Q: What does r2SCAN meta-GGA give for an O vacancy with added 2 F near the interface of amorphous HfO2 on amorphous SiO2 (2.0 Å into the amorphous HfO2 from interface 1) (remark: one site in one model; a metastable level in HSE06; the glass itself may hold the carrier; the same calculation in HSE06 missed its lab check)?
A: The +1/0 trap level above the valence band edge of amorphous HfO₂ is 0.08 eV.